Calculated properties

| formula | case | theory | remark | result |
|---|---|---|---|---|
| Li-doped ZnSe (F-43m, 6.25% of Zn sites substituted, 1.4×10²¹ cm⁻³) | neutral dopants on a regular lattice, r2SCAN cell of the dopant-free crystal, SOC off | LAK on r2SCAN geometries | not checked against measurements | Fermi energy measured down from the top of the valence band in the dopant-free host with as many holes and a uniform neutralizing background 0.219 eV |
| amorphous Ga2O3 | Ga atom (bonded to 4 O; 3.55 Å from the defect) at an O vacancy (charge 0; the missing O was bonded to 3 Ga; nearest metals Ga at 1.4 Å, Ga at 1.7 Å, Ga at 2.5 Å, Ga at 3.3 Å and Ga at 3.4 Å) | HSE06 on r2SCAN geometries | such values missed their lab check; a learned potential made the glass | quadrupole interaction constant C_Q of the ⁷¹Ga nucleus 16.6 MHz |